First-principles data

formula	symmetry	theory	result
Al3GeRu4	Pmmm, #47	DFT (r2SCAN)	plasma frequency 6.79 eV; rms Fermi velocity 5.82 ×10⁵ m/s; resistivity times mean free path 7.35 ×10⁻¹⁶ Ω m²; lowest plasma frequency 6.37 eV; highest plasma frequency 7.06 eV; resistivity times mean free path along best axis 6.71 ×10⁻¹⁶ Ω m²
Au7Mn	I4/mmm, #139	DFT (r2SCAN)	plasma frequency 7.21 eV; rms Fermi velocity 11.3 ×10⁵ m/s; resistivity times mean free path 11.2 ×10⁻¹⁶ Ω m²; lowest plasma frequency 6.82 eV; highest plasma frequency 7.39 eV; resistivity times mean free path along best axis 10.6 ×10⁻¹⁶ Ω m²
In2Ga	I4/mcm	DFT (r2SCAN)	plasma frequency 8.55 eV; rms Fermi velocity 13.1 ×10⁵ m/s; resistivity times mean free path 9.11 ×10⁻¹⁶ Ω m²; lowest plasma frequency 8.44 eV; highest plasma frequency 8.75 eV; resistivity times mean free path along best axis 8.75 ×10⁻¹⁶ Ω m²
CoGe2Sc2	C2/m, #12	DFT (r2SCAN)	plasma frequency 1.83 eV; rms Fermi velocity 1.90 ×10⁵ m/s; resistivity times mean free path 31.0 ×10⁻¹⁶ Ω m²; lowest plasma frequency 1.35 eV; highest plasma frequency 2.12 eV; resistivity times mean free path along best axis 22.0 ×10⁻¹⁶ Ω m²
Ba4I4Rh	C2/m, #12	r2SCAN+rVV10	plasma frequency 1.40 eV; rms Fermi velocity 3.18 ×10⁵ m/s; resistivity times mean free path 80.5 ×10⁻¹⁶ Ω m²; lowest plasma frequency 0.22 eV; highest plasma frequency 2.39 eV; resistivity times mean free path along best axis 27.4 ×10⁻¹⁶ Ω m²
I5Pu2	C2/c, #15	r2SCAN+U	plasma frequency 0.27 eV; rms Fermi velocity 0.31 ×10⁵ m/s; resistivity times mean free path 230 ×10⁻¹⁶ Ω m²; lowest plasma frequency 0.15 eV; highest plasma frequency 0.39 eV; resistivity times mean free path along best axis 122 ×10⁻¹⁶ Ω m²
CSnV3	Cmcm, #63	DFT (r2SCAN)	plasma frequency 1.36 eV; rms Fermi velocity 1.57 ×10⁵ m/s; resistivity times mean free path 49.4 ×10⁻¹⁶ Ω m²; lowest plasma frequency 0.94 eV; highest plasma frequency 1.70 eV; resistivity times mean free path along best axis 31.2 ×10⁻¹⁶ Ω m²
Ba3CaZn3	Cmcm, #63	DFT (r2SCAN)	plasma frequency 2.24 eV; rms Fermi velocity 2.70 ×10⁵ m/s; resistivity times mean free path 29.3 ×10⁻¹⁶ Ω m²; lowest plasma frequency 1.84 eV; highest plasma frequency 2.47 eV; resistivity times mean free path along best axis 24.0 ×10⁻¹⁶ Ω m²
MgPt2	Cmcm	DFT (r2SCAN)	plasma frequency 4.48 eV; rms Fermi velocity 5.19 ×10⁵ m/s; resistivity times mean free path 14.1 ×10⁻¹⁶ Ω m²; lowest plasma frequency 3.78 eV; highest plasma frequency 4.86 eV; resistivity times mean free path along best axis 11.9 ×10⁻¹⁶ Ω m²
La2Ni15Rh2	R-3m	DFT (r2SCAN)	plasma frequency 2.77 eV; rms Fermi velocity 2.02 ×10⁵ m/s; resistivity times mean free path 16.5 ×10⁻¹⁶ Ω m²; lowest plasma frequency 2.63 eV; highest plasma frequency 3.03 eV; resistivity times mean free path along best axis 14.0 ×10⁻¹⁶ Ω m²
La4Mg7Sn6	C2/m, #12	DFT (r2SCAN)	plasma frequency 1.89 eV; rms Fermi velocity 3.07 ×10⁵ m/s; resistivity times mean free path 46.0 ×10⁻¹⁶ Ω m²; lowest plasma frequency 1.47 eV; highest plasma frequency 2.26 eV; resistivity times mean free path along best axis 34.3 ×10⁻¹⁶ Ω m²
MoNb2Ti6	P-3m1, #164	DFT (r2SCAN)	plasma frequency 3.64 eV; rms Fermi velocity 2.64 ×10⁵ m/s; resistivity times mean free path 10.7 ×10⁻¹⁶ Ω m²; lowest plasma frequency 3.57 eV; highest plasma frequency 3.79 eV; resistivity times mean free path along best axis 10.5 ×10⁻¹⁶ Ω m²
Pd5CdP	P4/mmm	DFT (r2SCAN)	plasma frequency 4.54 eV; rms Fermi velocity 6.44 ×10⁵ m/s; resistivity times mean free path 16.0 ×10⁻¹⁶ Ω m²; lowest plasma frequency 4.42 eV; highest plasma frequency 4.78 eV; resistivity times mean free path along best axis 13.2 ×10⁻¹⁶ Ω m²
ScMg2Ru	Immm	DFT (r2SCAN)	plasma frequency 3.89 eV; rms Fermi velocity 5.34 ×10⁵ m/s; resistivity times mean free path 18.3 ×10⁻¹⁶ Ω m²; lowest plasma frequency 2.89 eV; highest plasma frequency 4.52 eV; resistivity times mean free path along best axis 15.4 ×10⁻¹⁶ Ω m²
AuPdZnZr	F-43m, #216	DFT (r2SCAN)	plasma frequency 5.37 eV; rms Fermi velocity 5.70 ×10⁵ m/s; resistivity times mean free path 10.2 ×10⁻¹⁶ Ω m²
AuIrSe3Sn	Cmcm, #63	DFT (r2SCAN)	plasma frequency 1.67 eV; rms Fermi velocity 2.37 ×10⁵ m/s; resistivity times mean free path 47.3 ×10⁻¹⁶ Ω m²; lowest plasma frequency 1.48 eV; highest plasma frequency 1.90 eV; resistivity times mean free path along best axis 39.1 ×10⁻¹⁶ Ω m²
AgSnSrY	F-43m, #216	DFT (r2SCAN)	plasma frequency 2.90 eV; rms Fermi velocity 4.52 ×10⁵ m/s; resistivity times mean free path 30.4 ×10⁻¹⁶ Ω m²
C2GaGeTa4	P-6m2, #187	DFT (r2SCAN)	plasma frequency 4.56 eV; rms Fermi velocity 5.90 ×10⁵ m/s; resistivity times mean free path 14.9 ×10⁻¹⁶ Ω m²; lowest plasma frequency 2.83 eV; highest plasma frequency 5.22 eV; resistivity times mean free path along best axis 11.5 ×10⁻¹⁶ Ω m²
InSr	Cmcm, #63	DFT (r2SCAN)	plasma frequency 3.51 eV; rms Fermi velocity 5.97 ×10⁵ m/s; resistivity times mean free path 26.1 ×10⁻¹⁶ Ω m²; lowest plasma frequency 1.34 eV; highest plasma frequency 5.50 eV; resistivity times mean free path along best axis 11.6 ×10⁻¹⁶ Ω m²
N3Sc2Zr	Immm, #71	DFT (r2SCAN)	plasma frequency 5.46 eV; rms Fermi velocity 8.31 ×10⁵ m/s; resistivity times mean free path 14.1 ×10⁻¹⁶ Ω m²; lowest plasma frequency 5.21 eV; highest plasma frequency 5.73 eV; resistivity times mean free path along best axis 13.2 ×10⁻¹⁶ Ω m²
SrMgZrPt2	I-4m2	DFT (r2SCAN)	plasma frequency 3.21 eV; rms Fermi velocity 3.50 ×10⁵ m/s; resistivity times mean free path 18.0 ×10⁻¹⁶ Ω m²; lowest plasma frequency 3.02 eV; highest plasma frequency 3.30 eV; resistivity times mean free path along best axis 17.0 ×10⁻¹⁶ Ω m²
Y2Rh5B2Sb	P4/mbm	DFT (r2SCAN)	plasma frequency 3.59 eV; rms Fermi velocity 5.09 ×10⁵ m/s; resistivity times mean free path 22.0 ×10⁻¹⁶ Ω m²; lowest plasma frequency 1.89 eV; highest plasma frequency 5.61 eV; resistivity times mean free path along best axis 9.76 ×10⁻¹⁶ Ω m²
Al2Ni5Sc	I4/mmm, #139	DFT (r2SCAN)	plasma frequency 3.47 eV; rms Fermi velocity 4.10 ×10⁵ m/s; resistivity times mean free path 18.3 ×10⁻¹⁶ Ω m²; lowest plasma frequency 3.24 eV; highest plasma frequency 3.59 eV; resistivity times mean free path along best axis 16.7 ×10⁻¹⁶ Ω m²
LiZn13	Fm-3c, #226	DFT (r2SCAN)	plasma frequency 3.93 eV; rms Fermi velocity 9.58 ×10⁵ m/s; resistivity times mean free path 31.0 ×10⁻¹⁶ Ω m²
Ti3RhGe2	Immm	DFT (r2SCAN)	plasma frequency 3.28 eV; rms Fermi velocity 2.88 ×10⁵ m/s; resistivity times mean free path 13.9 ×10⁻¹⁶ Ω m²; lowest plasma frequency 2.64 eV; highest plasma frequency 3.97 eV; resistivity times mean free path along best axis 9.82 ×10⁻¹⁶ Ω m²
La3SrTe6Y2	C2/m, #12	r2SCAN+rVV10	plasma frequency 3.74 eV; rms Fermi velocity 5.44 ×10⁵ m/s; resistivity times mean free path 20.6 ×10⁻¹⁶ Ω m²; lowest plasma frequency 3.28 eV; highest plasma frequency 4.00 eV; resistivity times mean free path along best axis 18.4 ×10⁻¹⁶ Ω m²
B2 GaIr	-	DFT (r2SCAN)	plasma frequency 4.84 eV; rms Fermi velocity 7.21 ×10⁵ m/s; resistivity times mean free path 18.9 ×10⁻¹⁶ Ω m²
BCo2Zn2	P4/mbm, #127	DFT (r2SCAN)	plasma frequency 1.23 eV; rms Fermi velocity 2.35 ×10⁵ m/s; resistivity times mean free path 93.9 ×10⁻¹⁶ Ω m²; lowest plasma frequency 0.87 eV; highest plasma frequency 1.74 eV; resistivity times mean free path along best axis 77.9 ×10⁻¹⁶ Ω m²
Ag3AlBa2In4	P-4m2, #115	DFT (r2SCAN)	plasma frequency 4.39 eV; rms Fermi velocity 6.42 ×10⁵ m/s; resistivity times mean free path 17.0 ×10⁻¹⁶ Ω m²; lowest plasma frequency 3.29 eV; highest plasma frequency 4.85 eV; resistivity times mean free path along best axis 13.6 ×10⁻¹⁶ Ω m²
ScNiPdGa	F-43m	DFT (r2SCAN)	plasma frequency 5.67 eV; rms Fermi velocity 5.89 ×10⁵ m/s; resistivity times mean free path 9.16 ×10⁻¹⁶ Ω m²
BaRhSn3	I4mm, #107	DFT (r2SCAN)	plasma frequency 3.64 eV; rms Fermi velocity 6.03 ×10⁵ m/s; resistivity times mean free path 23.8 ×10⁻¹⁶ Ω m²; lowest plasma frequency 3.40 eV; highest plasma frequency 4.06 eV; resistivity times mean free path along best axis 19.1 ×10⁻¹⁶ Ω m²
β-FeB	Pnma	DFT (r2SCAN)	plasma frequency 3.17 eV; rms Fermi velocity 2.72 ×10⁵ m/s; resistivity times mean free path 14.7 ×10⁻¹⁶ Ω m²; lowest plasma frequency 2.27 eV; highest plasma frequency 3.68 eV; resistivity times mean free path along best axis 11.5 ×10⁻¹⁶ Ω m²